Computed values

DD-PBE0 on HSE06 geometries gives an yttrium atom occupying a zirconium lattice site paired with an aluminum atom occupying a hafnium lattice site in ordered Hf$_{0.5}$Zr$_{0.5}$O$_2$ (space group No. 7) (polar orthorhombic phase, Hf and Zr in alternate (001) planes, charge -1, spin 1/2, about C1 symmetry, nucleus: O with 1 Al at 1.98 Å, 1 Hf at 2.05 Å and 1 Zr at 2.21 Å, 2.47 Å from the atom with the most spin) (remark: this charge is never the stable one) an a$_{iso}$(¹⁷O) of -22.8 MHz, a uniaxial hyperfine constant b of the oxygen-17 nucleus (A∥ = a + 2b) of -19.7 MHz, a nuclear quadrupole coupling constant of ¹⁷O of -1.50 MHz and a spin-up minus spin-down electron count in the atom's Voronoi cell of 0.117 electrons.
HSE06 gives a niobium atom occupying a zirconium lattice site paired with a gallium atom occupying a zirconium lattice site in monoclinic zirconia (charge +1, spin 1/2, about C1 symmetry, nucleus: O with 3 Zr at 2.04 to 2.20 Å, 2.73 Å from the atom with the most spin) (remark: a lower, rearranged state exists) an a$_{iso}$(¹⁷O) of -10.0 MHz, a uniaxial hyperfine constant b of the oxygen-17 nucleus (A∥ = a + 2b) of -8.50 MHz, a spin-up minus spin-down electron count in the atom's Voronoi cell of 0.048 electrons, an integrated s spin density inside the atomic PAW sphere of 0.002 electrons and a N$_p$↑ − N$_p$↓ in the atom's PAW sphere of 0.044 electrons.
DD-PBE0 on HSE06 geometries predicts that a chromium atom occupying an aluminum lattice site in sapphire (alumina) (charge -1, spin 2, about C1 symmetry, nucleus: O with 3 Al at 1.80 to 1.92 Å and 1 Cr at 2.20 Å, 2.2 Å from the atom with the most spin) has an a$_{iso}$(¹⁷O) of -11.9 MHz, a uniaxial hyperfine constant b of the oxygen-17 nucleus (A∥ = a + 2b) of -1.55 MHz, a nuclear quadrupole coupling constant of ¹⁷O of 2.91 MHz and a spin-up minus spin-down electron count in the atom's Voronoi cell of 0.054 electrons.
r2SCAN on HSE06 geometries gives an yttrium atom occupying a zirconium lattice site paired with a nitrogen atom occupying an oxygen lattice site in zircon-type ZrSiO$_4$ (charge 0, spin 1, about Cs symmetry, nucleus: O with 1 Si at 1.63 Å and 2 Zr at 2.15 to 2.30 Å, 2.6 Å from the atom with the most spin, mean of 2 alike) (remark: in a test radical the isotropic part was over 25% off the all-electron value) an a$_{iso}$(¹⁷O) of -9.97 MHz and a uniaxial hyperfine constant b of the oxygen-17 nucleus (A∥ = a + 2b) of -6.51 MHz.
PBEsol on HSE06 geometries predicts that interstitial hydrogen paired with interstitial hydrogen in cubic yttrium oxide (charge +1, spin 1/2, about C1 symmetry, nucleus: O with 4 Y at 2.26 to 2.32 Å and 1 H at 2.43 Å, 2.43 Å from the atom with the most spin) (remark: this charge is never the stable one) has an a$_{iso}$(¹⁷O) of -13.1 MHz, a uniaxial hyperfine constant b of the oxygen-17 nucleus (A∥ = a + 2b) of -12.0 MHz, a nuclear quadrupole coupling constant of ¹⁷O of -1.31 MHz and a spin-up minus spin-down electron count in the atom's Voronoi cell of 0.076 electrons.
DD-PBE0 on HSE06 geometries gives a tungsten atom occupying a hafnium lattice site paired with a tin atom occupying a hafnium lattice site in m-hafnium oxide (charge 0, spin 1, about C1 symmetry, nucleus: O with 1 W at 2.13 Å and 3 Hf at 2.14 to 2.26 Å, 2.13 Å from the atom with the most spin) an a$_{iso}$(¹⁷O) of -0.26 MHz, a uniaxial hyperfine constant b of the oxygen-17 nucleus (A∥ = a + 2b) of -2.64 MHz, a nuclear quadrupole coupling constant of ¹⁷O of -1.96 MHz and a spin-up minus spin-down electron count in the atom's Voronoi cell of 0.060 electrons.
PBEsol on HSE06 geometries predicts that Al on Si's site next to interstitial H in HfSiO4 (space group I41/amd) (charge -1, spin 1/2, about C1 symmetry, nucleus: O with 1 Al at 1.74 Å and 2 Hf at 2.04 to 2.15 Å, 2.13 Å from the atom with the most spin) (remark: this charge is never the stable one) has an a$_{iso}$(¹⁷O) of -36.5 MHz, a uniaxial hyperfine constant b of the oxygen-17 nucleus (A∥ = a + 2b) of -9.61 MHz, a nuclear quadrupole coupling constant of ¹⁷O of 1.21 MHz and a spin-up minus spin-down electron count in the atom's Voronoi cell of 0.058 electrons.
DD-PBE0 on HSE06 geometries predicts that a vacant magnesium site paired with a titanium atom occupying a magnesium lattice site in magnesium oxide (charge -2, spin 1, about C2v symmetry, nucleus: O with 4 Mg at 1.98 to 2.06 Å and 1 Ti at 2.09 Å, 2.09 Å from the atom with the most spin, mean of 2 alike) has an a$_{iso}$(¹⁷O) of 1.88 MHz, a uniaxial hyperfine constant b of the oxygen-17 nucleus (A∥ = a + 2b) of -2.22 MHz, a nuclear quadrupole coupling constant of ¹⁷O of 0.95 MHz and a spin-up minus spin-down electron count in the atom's Voronoi cell of 0.034 electrons.